Relaxed structures from a DFT study of these cases:
- the reaction Ti* + F* + H(Me2amd)(g) → Ti(Me2amd)* + HF(g) (Me2amd = N,N'-dimethylacetamidinate) at a top Ti atom (originally bonded to 4 O and 2 F) on fluorinated anatase TiO2(101), with 10.3 F per nm²
- the reaction Ti(Me2amd)* + 3 F* → Ti vacancy + TiF3(Me2amd)(g) (Me2amd = N,N'-dimethylacetamidinate) at a top Ti atom (originally bonded to 4 O and 2 F) on fluorinated anatase TiO2(101), with 10.3 F per nm²
- the reaction Ti* + 4 F* → Ti vacancy + TiF4(g) at a top Ti atom (originally bonded to 4 O and 2 F) on fluorinated anatase TiO2(101), with 10.3 F per nm²
- the reaction Ti* + 4 F* + H(Me2amd)(g) → Ti vacancy + TiF3(Me2amd)(g) + HF(g) (Me2amd = N,N'-dimethylacetamidinate) at a top Ti atom (originally bonded to 4 O and 2 F) on fluorinated anatase TiO2(101), with 10.3 F per nm²
- a top Ti atom (originally bonded to 4 O and 2 F) carrying 1 Me2amd (the surface has 1 F fewer; Me2amd = N,N'-dimethylacetamidinate) on fluorinated anatase TiO2(101), with 10.3 F per nm²

They can include metastable forms and reference structures, such as a clean host or a free molecule. Learned potentials proposed many of the starting structures, and made any amorphous part.

A slab (C4F23H9N2O84Ti48), relaxed in r2SCAN+rVV10 with the first 42 atoms held:
170
Lattice="11.3252 0 0 0 10.2475 0 0 0 35" pbc="T T F"
F 3.767 3.546 6.002
F 7.538 3.544 6.002
F 11.314 3.545 6
F 1.879 8.669 6.002
F 5.65 8.667 6.001
F 9.429 8.669 6.001
F 3.764 1.224 7.089
F 7.542 1.224 7.09
F 11.317 1.224 7.089
F 1.877 6.347 7.089
F 5.652 6.347 7.089
F 9.429 6.348 7.089
Ti 3.766 3.128 7.697
Ti 7.542 3.128 7.697
Ti 11.317 3.127 7.695
Ti 1.878 8.25 7.697
Ti 5.652 8.25 7.696
Ti 9.428 8.251 7.696
O 1.878 3.411 7.979
O 5.653 3.412 7.981
O 9.428 3.411 7.98
O 3.765 8.535 7.982
O 7.541 8.535 7.98
O 11.316 8.536 7.98
O 3.765 4.921 8.495
O 7.541 4.921 8.493
O 11.316 4.92 8.493
O 1.878 10.044 8.495
O 5.653 10.044 8.493
O 9.428 10.045 8.494
Ti 3.766 0.142 8.724
Ti 7.541 0.141 8.724
Ti 11.317 0.142 8.724
Ti 1.879 5.265 8.725
Ti 5.654 5.265 8.725
Ti 9.43 5.266 8.725
O 3.767 1.957 9.402
O 7.542 1.957 9.403
O 11.316 1.958 9.403
O 1.879 7.081 9.402
O 5.655 7.081 9.403
O 9.43 7.081 9.403
O 1.878 4.925 10.569
O 5.654 4.923 10.568
O 9.427 4.923 10.567
O 3.766 10.051 10.569
O 7.542 10.053 10.562
O 11.318 10.051 10.569
Ti 3.766 1.676 11.264
Ti 7.539 1.683 11.264
Ti 11.316 1.677 11.264
Ti 1.88 6.8 11.265
Ti 5.655 6.802 11.266
Ti 9.429 6.802 11.265
O 1.878 2.025 11.466
O 5.65 2.031 11.461
O 9.429 2.03 11.461
O 3.766 7.148 11.465
O 7.542 7.147 11.465
O 11.319 7.149 11.465
O 3.764 3.504 12.033
O 7.54 3.506 12.043
O 11.317 3.504 12.03
O 1.88 8.628 12.026
O 5.652 8.627 12.024
O 9.433 8.628 12.025
Ti 1.878 3.854 12.224
Ti 5.649 3.859 12.224
Ti 9.43 3.856 12.22
Ti 3.767 8.977 12.225
Ti 7.542 8.983 12.214
Ti 11.319 8.977 12.221
O 3.765 0.588 12.912
O 7.535 0.601 12.895
O 11.313 0.589 12.911
O 1.881 5.712 12.91
O 5.645 5.711 12.904
O 9.442 5.71 12.902
O 1.876 3.551 14.099
O 5.636 3.561 14.107
O 9.442 3.558 14.101
O 0.008 8.679 14.098
O 3.761 8.677 14.098
O 7.543 8.701 14.069
Ti 3.764 0.286 14.778
Ti 7.536 0.294 14.765
Ti 11.314 0.288 14.776
Ti 1.882 5.411 14.778
Ti 5.662 5.413 14.778
Ti 9.427 5.414 14.772
O 7.545 5.766 14.932
O 1.875 0.648 14.977
O 5.646 0.649 14.981
O 9.428 0.651 14.969
O 3.769 5.753 14.984
O 11.32 5.752 14.984
O 7.537 2.129 15.521
O 5.649 7.248 15.51
O 9.441 7.247 15.502
O 3.765 2.116 15.564
O 11.312 2.116 15.564
O 1.881 7.231 15.565
Ti 9.42 2.465 15.744
Ti 7.546 7.583 15.729
Ti 11.313 7.574 15.745
Ti 1.876 2.465 15.751
Ti 5.654 2.47 15.754
Ti 3.776 7.571 15.753
O 1.888 4.35 16.43
O 9.38 4.362 16.446
O 3.737 9.453 16.429
O 7.538 9.488 16.404
O 11.307 9.456 16.432
O 5.713 4.371 16.457
O 7.556 7.314 17.528
O 1.877 2.212 17.622
O 5.681 2.206 17.615
O 9.392 2.193 17.608
O 3.819 7.292 17.631
O 11.28 7.292 17.622
Ti 7.524 9.054 18.214
Ti 1.894 4.079 18.266
Ti 5.701 4.061 18.29
Ti 9.399 4.056 18.274
Ti 3.755 9.14 18.258
Ti 11.304 9.146 18.26
O 11.319 4.438 18.455
O 3.787 4.46 18.458
O 1.867 9.468 18.514
O 5.643 9.5 18.455
O 9.402 9.457 18.521
O 7.549 4.257 18.68
O 3.746 0.725 19.015
O 11.306 0.725 18.986
O 7.532 0.754 19.03
O 1.882 5.892 19.09
O 9.382 5.845 19.157
Ti 1.865 1.041 19.277
Ti 5.65 1.018 19.261
Ti 9.396 1.019 19.256
O 5.722 5.819 19.278
Ti 0.013 6.161 19.319
Ti 3.832 6.164 19.367
F 7.377 7.985 19.842
F 5.421 2.924 19.882
F 9.646 2.924 19.879
F 1.89 2.973 19.891
Ti 7.614 5.97 19.872
F 3.792 8.071 19.931
F 11.305 8.065 19.926
H 7.459 2.622 20.84
F 5.677 0.633 20.985
F 1.837 0.677 20.996
F 9.41 0.655 20.992
F 11.283 5.737 21.044
F 3.7 5.738 21.07
N 7.684 4.613 21.394
H 8.757 8.677 21.566
C 7.54 3.217 21.737
N 8.221 6.677 21.703
C 8.31 5.463 22.209
C 8.93 7.827 22.218
H 8.405 2.854 22.293
H 6.629 3.059 22.32
H 10.007 7.648 22.276
H 9.916 4.491 23.174
H 8.552 8.091 23.21
C 9.036 5.079 23.447
H 9.362 5.957 23.996
H 8.404 4.458 24.083

A slab (C4F23H9N2O84Ti48), relaxed in r2SCAN+rVV10 with the first 42 atoms held:
170
Lattice="11.3252 0 0 0 10.2475 0 0 0 35" pbc="T T F"
F 3.767 3.546 6.002
F 7.538 3.544 6.002
F 11.314 3.545 6
F 1.879 8.669 6.002
F 5.65 8.667 6.001
F 9.429 8.669 6.001
F 3.764 1.224 7.089
F 7.542 1.224 7.09
F 11.317 1.224 7.089
F 1.877 6.347 7.089
F 5.652 6.347 7.089
F 9.429 6.348 7.089
Ti 3.766 3.128 7.697
Ti 7.542 3.128 7.697
Ti 11.317 3.127 7.695
Ti 1.878 8.25 7.697
Ti 5.652 8.25 7.696
Ti 9.428 8.251 7.696
O 1.878 3.411 7.979
O 5.653 3.412 7.981
O 9.428 3.411 7.98
O 3.765 8.535 7.982
O 7.541 8.535 7.98
O 11.316 8.536 7.98
O 3.765 4.921 8.495
O 7.541 4.921 8.493
O 11.316 4.92 8.493
O 1.878 10.044 8.495
O 5.653 10.044 8.493
O 9.428 10.045 8.494
Ti 3.766 0.142 8.724
Ti 7.541 0.141 8.724
Ti 11.317 0.142 8.724
Ti 1.879 5.265 8.725
Ti 5.654 5.265 8.725
Ti 9.43 5.266 8.725
O 3.767 1.957 9.402
O 7.542 1.957 9.403
O 11.316 1.958 9.403
O 1.879 7.081 9.402
O 5.655 7.081 9.403
O 9.43 7.081 9.403
O 1.878 4.925 10.569
O 5.656 4.923 10.567
O 9.428 4.923 10.568
O 3.764 10.051 10.569
O 7.539 10.053 10.563
O 11.316 10.051 10.569
Ti 3.767 1.678 11.264
Ti 7.543 1.683 11.264
Ti 11.316 1.676 11.264
Ti 1.877 6.801 11.265
Ti 5.653 6.803 11.265
Ti 9.428 6.802 11.266
O 1.879 2.025 11.466
O 5.653 2.03 11.462
O 9.432 2.031 11.462
O 3.764 7.15 11.464
O 7.54 7.148 11.465
O 11.317 7.149 11.465
O 3.765 3.504 12.029
O 7.543 3.506 12.043
O 11.319 3.504 12.033
O 1.877 8.628 12.026
O 5.65 8.628 12.026
O 9.43 8.628 12.024
Ti 1.879 3.854 12.223
Ti 5.652 3.856 12.22
Ti 9.433 3.859 12.224
Ti 3.764 8.978 12.222
Ti 7.541 8.983 12.215
Ti 11.315 8.977 12.224
O 3.77 0.59 12.911
O 7.548 0.602 12.895
O 11.318 0.589 12.912
O 1.877 5.713 12.91
O 5.641 5.711 12.902
O 9.437 5.712 12.904
O 1.881 3.552 14.099
O 5.64 3.559 14.1
O 9.447 3.561 14.106
O 3.749 8.68 14.098
O 7.54 8.701 14.07
O 11.321 8.677 14.098
Ti 3.769 0.289 14.776
Ti 7.547 0.293 14.765
Ti 11.32 0.286 14.777
Ti 1.875 5.411 14.778
Ti 5.656 5.415 14.771
Ti 9.421 5.415 14.778
O 7.538 5.767 14.933
O 1.883 0.649 14.977
O 9.437 0.649 14.981
O 5.655 0.651 14.968
O 3.763 5.753 14.983
O 11.314 5.754 14.984
O 7.546 2.129 15.52
O 5.642 7.248 15.504
O 9.434 7.248 15.512
O 3.771 2.116 15.563
O 11.318 2.116 15.565
O 1.876 7.231 15.565
Ti 5.663 2.465 15.744
Ti 3.769 7.575 15.745
Ti 7.536 7.583 15.732
Ti 1.882 2.466 15.752
Ti 9.429 2.471 15.752
Ti 11.307 7.573 15.753
O 1.87 4.351 16.43
O 5.701 4.363 16.446
O 0.021 9.453 16.429
O 3.777 9.458 16.433
O 7.544 9.489 16.405
O 9.371 4.372 16.456
O 7.527 7.315 17.531
O 1.881 2.212 17.623
O 5.691 2.194 17.607
O 9.401 2.208 17.615
O 3.801 7.293 17.623
O 11.264 7.293 17.632
Ti 7.56 9.058 18.215
Ti 1.863 4.081 18.267
Ti 5.683 4.056 18.272
Ti 9.382 4.062 18.288
Ti 0.003 9.142 18.258
Ti 3.779 9.147 18.261
O 3.763 4.438 18.456
O 11.296 4.462 18.458
O 1.891 9.47 18.514
O 5.681 9.457 18.525
O 9.44 9.503 18.454
O 7.534 4.26 18.676
O 0.012 0.727 19.014
O 3.778 0.727 18.987
O 7.551 0.756 19.03
O 1.875 5.893 19.091
O 5.699 5.847 19.152
Ti 1.893 1.042 19.277
Ti 5.687 1.021 19.257
Ti 9.435 1.021 19.26
O 9.361 5.822 19.277
Ti 3.744 6.162 19.319
Ti 11.249 6.165 19.366
F 7.712 7.989 19.844
F 5.439 2.925 19.878
F 9.662 2.926 19.881
F 1.866 2.974 19.891
Ti 7.467 5.974 19.866
F 3.778 8.066 19.927
F 11.289 8.073 19.93
H 7.619 2.625 20.844
F 9.406 0.636 20.984
F 1.92 0.678 20.996
F 5.673 0.659 20.994
F 3.802 5.738 21.045
F 0.055 5.741 21.07
N 7.393 4.618 21.391
H 6.198 8.64 21.486
C 7.553 3.225 21.739
N 6.844 6.679 21.693
C 6.775 5.469 22.21
C 6.132 7.828 22.204
H 6.699 2.861 22.313
H 8.475 3.074 22.306
H 5.076 7.605 22.374
H 6.588 8.178 23.134
H 5.205 4.483 23.218
C 6.08 5.089 23.466
H 5.751 5.969 24.011
H 6.733 4.487 24.098

A slab (C4F23H9N2O84Ti48), relaxed in r2SCAN+rVV10 with the first 42 atoms held:
170
Lattice="11.3252 0 0 0 10.2475 0 0 0 35" pbc="T T F"
F 3.767 3.546 6.002
F 7.538 3.544 6.002
F 11.314 3.545 6
F 1.879 8.669 6.002
F 5.65 8.667 6.001
F 9.429 8.669 6.001
F 3.764 1.224 7.089
F 7.542 1.224 7.09
F 11.317 1.224 7.089
F 1.877 6.347 7.089
F 5.652 6.347 7.089
F 9.429 6.348 7.089
Ti 3.766 3.128 7.697
Ti 7.542 3.128 7.697
Ti 11.317 3.127 7.695
Ti 1.878 8.25 7.697
Ti 5.652 8.25 7.696
Ti 9.428 8.251 7.696
O 1.878 3.411 7.979
O 5.653 3.412 7.981
O 9.428 3.411 7.98
O 3.765 8.535 7.982
O 7.541 8.535 7.98
O 11.316 8.536 7.98
O 3.765 4.921 8.495
O 7.541 4.921 8.493
O 11.316 4.92 8.493
O 1.878 10.044 8.495
O 5.653 10.044 8.493
O 9.428 10.045 8.494
Ti 3.766 0.142 8.724
Ti 7.541 0.141 8.724
Ti 11.317 0.142 8.724
Ti 1.879 5.265 8.725
Ti 5.654 5.265 8.725
Ti 9.43 5.266 8.725
O 3.767 1.957 9.402
O 7.542 1.957 9.403
O 11.316 1.958 9.403
O 1.879 7.081 9.402
O 5.655 7.081 9.403
O 9.43 7.081 9.403
O 1.878 4.926 10.568
O 5.654 4.926 10.568
O 9.428 4.925 10.568
O 3.766 10.05 10.567
O 11.316 10.05 10.568
O 7.54 10.051 10.567
Ti 3.768 1.68 11.264
Ti 7.541 1.677 11.261
Ti 11.317 1.68 11.264
Ti 1.878 6.802 11.265
Ti 5.654 6.802 11.264
Ti 9.428 6.803 11.264
O 1.879 2.027 11.464
O 5.655 2.028 11.464
O 9.429 2.029 11.464
O 7.541 7.15 11.464
O 3.765 7.151 11.464
O 11.317 7.151 11.464
O 3.767 3.505 12.03
O 7.542 3.505 12.035
O 11.316 3.504 12.032
O 1.878 8.628 12.031
O 5.653 8.628 12.031
O 9.429 8.628 12.028
Ti 1.88 3.855 12.223
Ti 5.656 3.857 12.225
Ti 9.429 3.856 12.223
Ti 3.766 8.98 12.221
Ti 7.541 8.975 12.229
Ti 11.316 8.979 12.221
O 3.769 0.592 12.905
O 7.546 0.591 12.904
O 11.317 0.591 12.906
O 1.879 5.714 12.906
O 5.653 5.715 12.905
O 9.429 5.717 12.906
O 1.88 3.559 14.095
O 5.65 3.563 14.1
O 9.432 3.565 14.101
O 3.764 8.686 14.097
O 7.541 8.684 14.096
O 11.311 8.682 14.096
Ti 3.771 0.3 14.772
Ti 7.541 0.292 14.766
Ti 11.318 0.294 14.773
Ti 1.878 5.418 14.775
Ti 5.655 5.418 14.774
Ti 9.424 5.423 14.773
O 9.431 0.648 14.978
O 1.882 0.651 14.968
O 5.657 0.653 14.967
O 3.767 5.772 14.971
O 7.54 5.777 14.966
O 11.315 5.771 14.972
O 7.543 2.124 15.54
O 11.317 2.122 15.548
O 1.878 7.244 15.547
O 5.652 7.246 15.547
O 3.77 2.123 15.55
O 9.427 7.247 15.552
Ti 1.881 2.466 15.748
Ti 9.428 2.467 15.748
Ti 3.768 7.59 15.745
Ti 11.315 7.587 15.749
Ti 5.66 2.47 15.76
Ti 7.537 7.582 15.777
O 1.883 4.353 16.424
O 5.676 4.358 16.433
O 9.41 4.367 16.435
O 0.013 9.473 16.424
O 3.782 9.482 16.428
O 7.534 9.48 16.423
O 1.878 2.202 17.612
O 5.664 2.204 17.618
O 9.418 2.209 17.61
O 3.764 7.328 17.61
O 7.531 7.33 17.629
O 11.305 7.32 17.619
Ti 7.551 9.171 18.246
Ti 1.874 4.054 18.258
Ti 5.667 4.078 18.273
Ti 9.421 4.064 18.262
Ti 0.002 9.165 18.254
Ti 3.77 9.172 18.256
O 3.763 4.383 18.498
O 11.316 4.409 18.477
O 1.886 9.515 18.494
O 5.664 9.489 18.542
O 9.446 9.532 18.454
O 7.547 4.375 18.58
O 0.005 0.754 19.045
O 3.777 0.762 19.022
O 7.546 0.769 19.026
O 1.877 5.879 19.041
O 5.636 5.891 19.028
O 9.435 5.851 19.138
Ti 9.444 1.043 19.297
Ti 1.888 1.053 19.314
Ti 5.665 1.057 19.302
Ti 3.766 6.168 19.31
Ti 11.315 6.173 19.34
Ti 7.54 6.185 19.459
F 9.549 2.933 19.897
F 1.865 2.959 19.906
F 5.641 2.969 19.912
F 3.716 8.083 19.903
F 7.701 8.121 19.903
F 11.31 8.084 19.912
H 7.939 3.959 20.937
F 1.91 0.637 21.016
F 9.394 0.618 21.001
F 5.664 0.679 21.02
F 0.044 5.76 21.045
F 3.797 5.775 21.024
H 5.699 7.889 21.095
N 7.393 5.953 21.329
C 7.983 4.676 21.75
H 9.017 4.807 22.071
C 6.094 7.932 22.102
H 6.577 8.9 22.237
C 7.038 6.804 22.396
H 7.404 4.283 22.586
H 5.246 7.881 22.786
N 7.519 6.513 23.539
H 6.5 8.127 24.536
C 7.231 7.328 24.689
H 8.165 7.781 25.034
H 6.886 6.682 25.5

A slab (C4F23H9N2O84Ti48), relaxed in r2SCAN+rVV10 with the first 42 atoms held:
170
Lattice="11.3252 0 0 0 10.2475 0 0 0 35" pbc="T T F"
F 3.767 3.546 6.002
F 7.538 3.544 6.002
F 11.314 3.545 6
F 1.879 8.669 6.002
F 5.65 8.667 6.001
F 9.429 8.669 6.001
F 3.764 1.224 7.089
F 7.542 1.224 7.09
F 11.317 1.224 7.089
F 1.877 6.347 7.089
F 5.652 6.347 7.089
F 9.429 6.348 7.089
Ti 3.766 3.128 7.697
Ti 7.542 3.128 7.697
Ti 11.317 3.127 7.695
Ti 1.878 8.25 7.697
Ti 5.652 8.25 7.696
Ti 9.428 8.251 7.696
O 1.878 3.411 7.979
O 5.653 3.412 7.981
O 9.428 3.411 7.98
O 3.765 8.535 7.982
O 7.541 8.535 7.98
O 11.316 8.536 7.98
O 3.765 4.921 8.495
O 7.541 4.921 8.493
O 11.316 4.92 8.493
O 1.878 10.044 8.495
O 5.653 10.044 8.493
O 9.428 10.045 8.494
Ti 3.766 0.142 8.724
Ti 7.541 0.141 8.724
Ti 11.317 0.142 8.724
Ti 1.879 5.265 8.725
Ti 5.654 5.265 8.725
Ti 9.43 5.266 8.725
O 3.767 1.957 9.402
O 7.542 1.957 9.403
O 11.316 1.958 9.403
O 1.879 7.081 9.402
O 5.655 7.081 9.403
O 9.43 7.081 9.403
O 1.878 4.925 10.569
O 5.656 4.923 10.567
O 9.428 4.923 10.568
O 3.764 10.051 10.569
O 7.539 10.053 10.563
O 11.316 10.051 10.569
Ti 3.767 1.677 11.264
Ti 7.543 1.683 11.265
Ti 11.316 1.676 11.264
Ti 1.877 6.8 11.265
Ti 5.653 6.803 11.265
Ti 9.428 6.802 11.266
O 1.879 2.025 11.466
O 5.653 2.03 11.461
O 9.432 2.031 11.461
O 3.764 7.149 11.464
O 7.54 7.147 11.465
O 11.317 7.149 11.465
O 3.765 3.504 12.03
O 7.543 3.506 12.043
O 11.319 3.504 12.033
O 1.877 8.628 12.026
O 5.65 8.628 12.026
O 9.431 8.628 12.024
Ti 1.879 3.854 12.224
Ti 5.652 3.856 12.22
Ti 9.433 3.859 12.224
Ti 3.764 8.978 12.222
Ti 7.54 8.983 12.214
Ti 11.316 8.977 12.225
O 3.77 0.589 12.911
O 7.548 0.602 12.895
O 11.318 0.589 12.912
O 1.877 5.712 12.91
O 5.64 5.711 12.902
O 9.437 5.711 12.904
O 1.882 3.552 14.1
O 5.64 3.558 14.101
O 9.447 3.561 14.107
O 3.749 8.679 14.098
O 7.539 8.702 14.07
O 11.322 8.677 14.098
Ti 3.769 0.289 14.776
Ti 7.547 0.293 14.766
Ti 11.32 0.286 14.777
Ti 1.875 5.41 14.778
Ti 5.656 5.414 14.771
Ti 9.421 5.414 14.778
O 7.538 5.767 14.931
O 1.883 0.648 14.976
O 9.437 0.65 14.98
O 5.655 0.651 14.969
O 3.763 5.752 14.984
O 11.314 5.753 14.984
O 7.546 2.129 15.521
O 5.642 7.247 15.502
O 9.434 7.248 15.51
O 3.771 2.116 15.564
O 11.318 2.116 15.565
O 1.876 7.231 15.566
Ti 5.663 2.465 15.744
Ti 3.769 7.574 15.744
Ti 7.536 7.583 15.73
Ti 1.882 2.466 15.754
Ti 9.429 2.47 15.751
Ti 11.307 7.572 15.754
O 1.87 4.35 16.43
O 5.703 4.363 16.447
O 0.02 9.453 16.429
O 3.776 9.457 16.432
O 7.545 9.489 16.405
O 9.369 4.371 16.457
O 7.527 7.314 17.527
O 1.881 2.211 17.623
O 5.691 2.194 17.609
O 9.401 2.207 17.615
O 3.804 7.292 17.623
O 11.263 7.291 17.631
Ti 7.559 9.054 18.215
Ti 1.863 4.081 18.268
Ti 5.684 4.054 18.274
Ti 9.382 4.059 18.289
Ti 0.003 9.141 18.258
Ti 3.78 9.146 18.26
O 3.764 4.438 18.456
O 11.295 4.461 18.458
O 1.89 9.469 18.514
O 5.681 9.457 18.521
O 9.439 9.499 18.457
O 7.534 4.256 18.682
O 0.011 0.726 19.014
O 3.777 0.725 18.987
O 7.551 0.754 19.031
O 1.875 5.891 19.089
O 5.701 5.844 19.161
Ti 1.892 1.041 19.277
Ti 5.686 1.019 19.258
Ti 9.433 1.018 19.261
O 9.36 5.82 19.278
Ti 3.745 6.161 19.318
Ti 11.248 6.164 19.367
F 7.701 7.984 19.842
F 5.435 2.923 19.88
F 9.663 2.924 19.882
F 1.867 2.974 19.891
Ti 7.469 5.967 19.876
F 3.777 8.066 19.926
F 11.291 8.07 19.931
H 7.625 2.62 20.836
F 9.407 0.634 20.985
F 1.919 0.678 20.996
F 5.673 0.653 20.994
F 3.798 5.739 21.045
F 0.056 5.737 21.069
N 7.403 4.609 21.397
H 6.381 8.688 21.608
C 7.54 3.211 21.735
N 6.872 6.673 21.709
C 6.774 5.457 22.211
H 5.079 7.662 22.227
C 6.16 7.822 22.224
H 6.671 2.848 22.284
H 8.448 3.047 22.323
H 5.14 4.517 23.156
H 6.495 8.048 23.24
C 6.038 5.073 23.441
H 5.736 5.951 24.004
H 6.648 4.423 24.068

A molecule (C4F3H9N2Ti), relaxed in r2SCAN+rVV10:
19
C4F3H9N2Ti
Ti 1.514 -0.151 1.378
F 1.382 0.372 3.052
F 2.88 0.636 0.551
F 2.155 -1.819 1.45
N 0.225 1.142 0.35
C 0.361 2.376 -0.388
C -0.463 0.106 -0.104
C -1.342 0.115 -1.31
N -0.208 -0.975 0.631
C -0.674 -2.299 0.302
H 0.656 2.217 -1.431
H -0.57 2.951 -0.374
H 1.131 2.982 0.086
H -2.187 -0.558 -1.175
H -0.779 -0.232 -2.18
H -1.704 1.119 -1.522
H -0.063 -3.022 0.839
H -1.715 -2.44 0.612
H -0.599 -2.52 -0.768
